When the neutral point defect v_{Ag} (site 1 of 4) in monoclinic Ag7Au4Sb (space group No. 12) (36-atom supercell, elemental reference states) is calculated with r2SCAN, the defect formation energy is 0.8 eV.
We ran HSE06 on rhombohedral MgO7Zn6 (space group No. 160) and found that its calculated widest gap near the Fermi level is 2.580 eV and its calculated gap between filled and empty levels is 2.580 eV.
We ran HSE06 on the point defect Pt_{Ir} (site 1 of 4) in tetragonal HfIr9Sc2 (space group No. 123) (substitution level 1/18) and found that its density of states within about 0.4 eV of the Fermi level is 0.644 states/eV per atom.
We ran HSE06 on rhombohedral F6IrK (space group No. 166) and found that its volume is 16 Å³ per atom.
We ran r2SCAN on Se substituting for Ga in wurtzite GaP (space group P63mc) (1 in 24) and found that its net spin moment of the cell is 1 μB and its largest spin moment on one atom is 0.201 μB.
We ran PBEsol on the neutral point defect H_{i} in cubic SnTi6Zn (space group No. 200) (periodic cell with 32 atoms) and found that its density of states within about 0.4 eV of the Fermi level is 1.279 states/eV per atom.
When a (100)-oriented surface of inverse perovskite Ba3GeO (space group No. 62) (film 11.3 angstroms in thickness) is calculated with SOGGA, the electron affinity is 1.7 eV.
We ran PBEsol on a (11-20)-oriented surface of trigonal AuNiPdSn2 (space group No. 156) (film 6.6 angstroms in thickness) and found that its surface energy is 1.0 J/m².